We ran TASK on O_i near the SiO2/Si-strained Si0.75Ge0.25(001) interface (Si0.75Ge0.25, 0.8 Å from interface 2, bonding to Si: 2 at charge 0, 2 at charge -2) (remark: one site in one model; shallow levels aren't counted) and found that its defect charge q stable over the whole Si0.75Ge0.25 bandgap is 0.00 e.